First-principles data

Rb2SnBr2Cl2 in #139 / r2SCAN with spin–orbit coupling / spin splitting of the valence band 0.00 meV / valence-band spin-splitting coefficient α 0.00 eV Å / energy separation of the spin-split conduction bands 0.00 meV / spin-splitting parameter α of the conduction band 0.00 eV Å
MgPt5Ge in #123 / r2SCAN / DOS at the Fermi level 0.60 per eV per atom